First-principles data

## 4H-SiC in P63mc, P on Si's site next to Sc on Si's site, 4H polytype, charge +1, spin 1/2, on the quasi-cubic site of Si and the quasi-cubic site of Si, about C1 symmetry
PBEsol on HSE06 geometries results
sum of C atomic spin populations: 0.84 electrons
sum of P atomic spin populations: 0.00 electrons
sum of Sc atomic spin populations: 0.10 electrons
sum of Si atomic spin populations: 0.06 electrons

## C in Fd-3m, Os on C's site, charge -1, spin 1/2, about C3v symmetry, nucleus: C with 4 C at 1.49 to 1.56 Å, 2.7 Å from the atom with the most spin, mean of 3 alike
r²SCAN on HSE06 geometries results
remark: in a test radical the isotropic part was over 25% off the all-electron value
isotropic HFCC for ¹³C: 14.2 MHz
¹³C anisotropic hyperfine parameter b (A∥ = a + 2b): 1.09 MHz

## a-InGaZnO (In:Ga:Zn = 2:3:1), Ga atom (bonded to 4 O at 1.81 to 1.90 Å), non-defective cell, melt-quench realization 8
r2SCAN results
remark: such values missed their lab check; a learned potential made the glass
quadrupole interaction constant C_Q of the ⁷¹Ga nucleus: -20.1 MHz
asymmetry ηQ of the quadrupole coupling tensor: 0.39

## gallium zinc oxide (amorphous, 5 Ga per 1 Zn), O atom (bonded to 3 Ga; 1.90 Å from the defect) at an O vacancy (charge +2; the missing O was bonded to 3 Ga; nearest metals Ga at 1.5 Å, Ga at 2.0 Å, Ga at 2.8 Å, Ga at 3.0 Å and Ga at 3.4 Å)
LAK on r²SCAN geometries results
remark: such values missed their lab check; a learned potential made the glass
electric quadrupole coupling constant C_Q of the O-17 nucleus: 4.12 MHz

## diamond-cubic Ge, Fᵢ–V_{Ge} center, total spin moment of 2 μB in the -1 charge state and 1 μB in the -2 charge state
HSE06 results
remark: the spin is unsure; a lower electronic state was found; from an extrapolated curve; such values missed their lab check
E_rel (q = -2, from the q = -1 geometry): 0.18 eV
electron–phonon coupling strength (Huang–Rhys factor) in charge state -2, from the geometry of charge state -1: 17

## interstitial In near the a-Al₂O₃/a-InGa₃Zn₂O₈ interface, depth of 4.9 Å in amorphous Al₂O₃ from interface 2, 5 O neighbor(s) in charge state +3, 2 O neighbor(s) in charge state +1
HISS results
remark: one site in one model; shallow levels aren't counted; includes a wider rearrangement of the stack; the defect moves or rebonds away from this site
stable charge state at the VBM of amorphous InGa₃Zn₂O₈: 3 e
stable charge state with the Fermi level at the conduction band minimum of a-InGa₃Zn₂O₈: 1 e

## gallium zinc oxide (amorphous, 1 Ga per 5 Zn), O atom (bonded to 1 Ga and 3 Zn; to 1 Ga and 2 Zn without the defect; 3.11 Å from the defect) at interstitial H (charge -1; as a hydroxyl; nearest metals Zn at 2.3 Å, Zn at 2.4 Å, Zn at 2.6 Å, Ga at 2.6 Å and Zn at 2.6 Å)
r2SCAN results
remark: such values missed their lab check; a learned potential made the glass; metals trap two of the electrons, and in HSE06 such forms are almost never as stable as charge +1; includes a lasting rearrangement of the glass
electric quadrupole coupling constant C_Q of the O-17 nucleus: -2.09 MHz
asymmetry ηQ of the quadrupole coupling tensor: 0.38

## wurtzite-phase ZnO(101̄0) carrying 3.0 terminal OH/nm², 3.0 bridging OH/nm² and 3.0 H₂O/nm², reaction O-H* + Ti(OiPr)4 → O-Ti(OiPr)3* + iPrOH (first ligand exchange), 1.34 nm² slab cell
r²SCAN+rVV10 results
Ti–O distance for the bond formed in the reaction, in the product: 1.88 angstrom

## C-type O₃Sc₂, Hᵢ–V_{O} center, charge -1, C1 symmetry, local vibrational mode: the 2nd highest of 3
r2SCAN results
mode kinetic energy fraction on the defect H: 0.94
mode kinetic energy fraction on O at 2.34 Å from the defect's H: 0.02
angle between ⟨111⟩ and the displacement of the defect H atom: 9 °

## Sn diffusion along the coincidence interface of Cu(111) with β-Si3N4(0001), matched at 9:1 surface cells, rotated by 0°, Si3N4 strained by -0.3% and -0.3%
r2SCAN results
remark: this method missed its lab check; an idealized interface
segregation energy referenced to the solute's lowest-energy site in bulk Cu (negative values favor segregation): -0.43 eV

## wurtzite GaN in P6₃mc, Mg_{Ga}–As_{N} center, charge 0, spin 1/2, about C3v symmetry, nucleus: Mg with 4 N at 1.99 to 2.46 Å and 1 As at 2.52 Å, part of the defect, 2.52 Å from the atom with the most spin
DD-PBE0 on HSE06 geometries results
e²qQ/h for ²⁵Mg: 21.3 MHz
Voronoi spin population of the atom: 0.055 electrons

## a-InGaZnO (In:Ga:Zn = 1:4:1), O atom (bonded to 1 Ga and 2 Zn; to 2 Ga and 2 Zn without the defect; 2.89 Å from the defect) at interstitial H (charge -1; as a hydroxyl; nearest metals Ga at 2.2 Å, Ga at 2.7 Å, Ga at 2.7 Å, Ga at 2.8 Å and In at 3.0 Å)
LAK on r²SCAN geometries results
remark: such values missed their lab check; a learned potential made the glass; metals trap two of the electrons, and in HSE06 such forms are almost never as stable as charge +1; includes a lasting rearrangement of the glass
electric quadrupole coupling constant C_Q of the O-17 nucleus: 4.54 MHz